crystal  symmetry  theory  remark  ΔH_mix relative to KBr (Pm-3m) and CsBr (Pm-3m) [meV atom⁻¹]
CsKBr2  P4/mmm  PBE  doubtful: the cell and its end members may not have kept one structure  25.06